Computed values

Formula; Case; Functional; Remark; Result
3C-SiC:Te (F-43m, 1.56% of C sites, [Te] = 7.6×10²⁰ cm⁻³); neutral dopants arranged periodically, fixed undoped r2SCAN cell, without spin-orbit interaction; HSE06 on r²SCAN geometries; this method missed its lab check; "optical effective mass of the undoped host in the rigid-band approximation at the same electron concentration 0.362 m0; unscreened plasma frequency ħω_p (rigid-band model of the undoped host, same electron density) 2.40 eV"
4H-SiC:B (P63mc, [B] = 3.0×10²¹ cm⁻³, 6.25% of Si sites); periodically repeated neutral dopants, h site coordinated by 4 C, r2SCAN lattice constants of the pristine host, site symmetry 3m, no SOC; TASK on r²SCAN geometries; "the same calculation in HSE06 missed its lab check; another form is close in energy, and other methods may prefer it"; "Drude effective mass for an equal density of holes in the rigid bands of the undoped host 1.08 m0; bare plasma energy for the same number of holes in the rigid bands of the undoped host 1.97 eV"
diamond-cubic Si (Fd-3m) with 3.12% of its atoms replaced by Al (1.5×10²¹ cm⁻³); neutral dopants arranged periodically, fixed undoped r2SCAN cell, without spin-orbit interaction; LAK on r²SCAN geometries; the same calculation in HSE06 missed its lab check; "Drude effective mass for an equal density of holes in the rigid bands of the undoped host 0.409 m0; bare plasma energy for the same number of holes in the rigid bands of the undoped host 2.29 eV"
SiGe (F-43m) with Sb replacing 3.7% of the Ge atoms (8.7×10²⁰ cm⁻³); neutral dopants arranged periodically in an ordered alloy, fixed undoped r2SCAN cell, without spin-orbit interaction; HSE06 on r²SCAN geometries; this method missed its lab check; "optical effective mass of the undoped host in the rigid-band approximation at the same electron concentration 0.368 m0; unscreened plasma frequency ħω_p (rigid-band model of the undoped host, same electron density) 1.80 eV"
Al-doped SiGe (F-43m, 6.25% of Ge sites substituted, 1.5×10²¹ cm⁻³); neutral dopants arranged periodically in an ordered alloy, fixed undoped r2SCAN cell, without spin-orbit interaction; TASK on r²SCAN geometries; the same calculation in HSE06 missed its lab check; "Drude effective mass for an equal density of holes in the rigid bands of the undoped host 0.321 m0; bare plasma energy for the same number of holes in the rigid bands of the undoped host 2.51 eV"
4H-SiC (P63mc) with B on 0.781% of the Si sites (3.8×10²⁰ cm⁻³); periodic array of neutral dopants, site beside 4 C (hexagonal), at the undoped r2SCAN lattice, site symmetry 3m, no spin-orbit coupling; TASK on r²SCAN geometries; "the same calculation in HSE06 missed its lab check; another form is close in energy, and other methods may prefer it"; "Drude effective mass for an equal density of holes in the rigid bands of the undoped host 1.13 m0; bare plasma energy for the same number of holes in the rigid bands of the undoped host 0.678 eV"
Si3Ge (space group P-4m2) in which As replaces 0.694% of the Si atoms (2.5×10²⁰ cm⁻³); ordered alloy, periodic array of neutral dopants, site beside 2 Si and 2 Ge, at the undoped r2SCAN lattice, site symmetry mm2, no spin-orbit coupling; LAK on r²SCAN geometries; "the same calculation in HSE06 missed its lab check; another form is close in energy, and other methods may prefer it; the sampled k-points may miss some valleys"; "m*_e,opt of the undoped host at matched carrier density with jellium compensation 0.450 m0; unscreened plasma frequency of the undoped host with the same number of electrons in a jellium background 0.877 eV"
1.5×10²¹ cm⁻³ Bi-doped Si3Ge (P-4m2 host, Si-site dopant fraction 4.17%); ordered alloy, periodic array of neutral dopants, site beside 2 Si and 2 Ge, at the undoped r2SCAN lattice, site symmetry mm2, no spin-orbit coupling; DFT (r2SCAN); "the same calculation in HSE06 missed its lab check; another form is close in energy, and other methods may prefer it"; "optical effective mass of the undoped host in the rigid-band approximation at the same electron concentration 0.461 m0; unscreened plasma frequency ħω_p (rigid-band model of the undoped host, same electron density) 2.12 eV"